When the gas-phase silylation CuCl + SiH4 → Cu(SiH3) + HCl is calculated with ωB97X-D3(BJ), the Cu-Si distance (new bond in the first product) is 2.25 Å, the Cu-Si Mayer bond order (new bond in the first product) is 1.07, the Hirshfeld charge on the Cu in the first product is 0.23 e, the H-Cl distance (new bond in the second product) is 1.28 Å and the H-Cl Mayer bond order (new bond in the second product) is 0.99.
When tetragonal Mo5Si3 ((100) single crystal, in-plane transport perpendicular to [001], fully diffuse surface scattering (p = 0)) is calculated with r2SCAN + a Boltzmann size-effect model (remark: not checked against measurements; its bulk resistivity comes from a calculation that missed its lab check), the square-wire resistivity at 295 K (5 nm wide) is 73.2 μΩ cm, the square-wire resistivity at 295 K (10 nm wide) is 55.5 μΩ cm and the square-wire resistivity at 295 K (20 nm wide) is 47.1 μΩ cm.
When P42/nmc tetragonal Hf0.5Zr0.5O2, Y on 6.25% of cation sites, compensating O vacancies on 1.56% of O sites (epitaxial constraint: polar phase (111), biaxial strain -3%, orientation of lowest energy for this phase, 1 SQS, Hf15Zr15Y2O63) is calculated with r2SCAN+rVV10 (remark: the tetragonal cell is distorted, and is tetragonal only on average), the mean Bader charge of Y is 2.26 e, the mean Bader charge of Hf is 2.72 e, the mean Bader charge of Zr is 2.68 e and the mean Bader charge of O is -1.36 e.
When an O atom (bonded to 1 In and 3 Zn; 3.13 Å from the defect) at an O vacancy holding two H (charge +2; as one H on metal and a hydroxyl; the missing O was bonded to 1 In, 1 Ga and 2 Zn; nearest metals Zn at 1.8 Å, Zn at 2.0 Å, Ga at 2.2 Å, In at 2.9 Å and Zn at 3.3 Å) in amorphous 2:1:2 indium-gallium-zinc oxide is calculated with HSE06 on r2SCAN geometries (remark: such values missed their lab check; a learned potential made the glass), the quadrupole coupling C_Q of ¹⁷O is -1.46 MHz.
We ran r2SCAN meta-GGA on the 12 O atoms (those within 4 Å of the defect) at an O vacancy holding one H (charge -1; as H on metal; the missing O was bonded to 2 In and 2 Zn; nearest metals Zn at 1.9 Å, In at 2.0 Å, In at 2.5 Å, Zn at 2.8 Å and In at 3.5 Å) in amorphous InGaZnO4 cooled from the melt at 270 K/ps (remark: not checked against measurements; a learned potential made the glass; metals trap two of the electrons, and in HSE06 such forms are almost never as stable as charge +1; includes a lasting rearrangement of the glass; without the cell's charged background, about 0.2 eV higher per unit of positive charge) and found that its mean initial-state O 1s binding-energy shift (relative to the same atoms without the defect) is -0.11 eV.
When cleavage of chlorine from surface-bound Ti(CH3)Cl2, with Ti(CH3)Cl and Cl both staying adsorbed, on C54-TiSi2(111) terminated by silicon is calculated with optB88-vdW//rev-vdW-DF2 (remark: the same calculation in rev-vdW-DF2 missed its lab check; a pose that displaces a surface atom is lower), the activation barrier from the adsorbed reactant is 0.24 eV.
When the reaction O-H* + HfCp2Cl2 → O-Hf(C5H5)Cl2* + CpH (HfCp2Cl2 = dichlorobis(cyclopentadienyl)hafnium) at a full inhibitor layer of butanethiol (bound by BuSH + OH* → C4H9S* + H2O; 3.3 per nm²), less one molecule per cell, on non-crystalline HfO2 with 6.7 surface OH groups per square nanometer (supercell area of 1.19 nm²) is calculated with HSE06-D3(BJ)//r2SCAN+rVV10 (remark: not checked against measurements; from a constrained structure, not a true saddle; one patch of a glass that a learned potential made), the transition-state energy (relative to the separated reactants) is 0.28 eV, the activation barrier (from the adsorbed state) is 1.21 eV and the shift of the transition-state energy by the inhibitor (inhibited less uninhibited surface, each at its best site) is 1.11 eV.
We ran HSE06 on r2SCAN+rVV10 geometries on monoclinic P21/c HfO2 co-doped with Gd (6.25%) and Ta (6.25%) on the cation sublattice (zero stress, one Hf28Gd2Ta2O64 special quasirandom structure (SQS)) (remark: not checked against measurements; 4f levels left out) and found that its highest filled level relative to the polar Pca21 phase's (aligned at the anions) is 0.02 eV and its lowest empty level relative to the polar Pca21 phase's (aligned at the anions) is -0.12 eV.
When the reaction HI* + O* → OH* + I* on Al/Rh-terminated RhAl(110) is calculated with harmonic transition-state theory on rev-vdW-DF2 (remark: this method missed its lab check on barriers), the log10 of the forward rate constant in s⁻¹ (200 °C, per site at unit coverages) is 13.0, the log10 of the forward rate constant in s⁻¹ (300 °C, per site at unit coverages) is 12.9, the log10 of the forward rate constant in s⁻¹ (400 °C, per site at unit coverages) is 12.9 and the log10 of the backward rate constant in s⁻¹ (300 °C, per site at unit coverages) is 1.3.
We ran ωB97M-V//PBE0-D3(BJ) on the gas-phase reaction SiCl2(SMe2) → SiCl2 + Me2S (remark: not checked against measurements) and found that its bond dissociation enthalpy at 298 K is 69.6 kJ/mol, its Gibbs energy of reaction at 298 K and 1 bar is 24 kJ/mol, its Gibbs energy of reaction at 500 K and 1 bar is -8 kJ/mol and its Gibbs energy of reaction at 700 K and 1 bar is -39 kJ/mol.
We ran r2SCAN+rVV10 on the reaction Si-O + H2S → Si-SH + H-O of one molecule with one Si-O bond in carbon-doped oxide (SiCOH) with two CH3 for every three Si (amorphous Si27C18O45H54 model) (at the transition state for one 1.63 Å bond selected for low TS energy, attacked Si coordinated to 3 O and 1 C, leaving O to 2 Si at 140° to that bond) (remark: the glass is a bond-switching model) and found that its Bader charge of the attacked Si is 3.00 e, its Bader charge of the leaving O is -1.51 e, its Bader charge of the molecule's S is -0.60 e and its Bader charge of the transferred H is 0.64 e.
When the reaction HfCl4 → HfCl3* + Cl* at a full inhibitor layer of bis(dimethylamino)dimethylsilane (bound by SiMe2(NMe2)2 → SiC4H12N* + C2H6N*; 1.3 per nm²) on clean W(110) surface (supercell area of 1.48 nm²) is calculated with rev-vdW-DF2//r2SCAN+rVV10 (remark: not checked against measurements; the inhibitors move aside, over an unknown barrier), the reaction energy (from the separated reactants to the adsorbed products) is -0.93 eV.